crystal; symmetry; case; functional; remark; result
VBr2; P-3m1, #164; neutral Va_Br center, 27-atom cell, V-rich growth conditions; r2SCAN+rVV10; not the ground state; ΔEf 1.95 eV
MgSnGe2O6; R3; Bi substituting for Ge (site 2 of 2), 1 in 8; r2SCAN; doubtful: the moment doesn't fit the electron count, so bands are partly filled on this k-mesh; "total spin moment ms of the cell 0.567 μ_B; largest atomic spin magnetic moment 0.036 μ_B"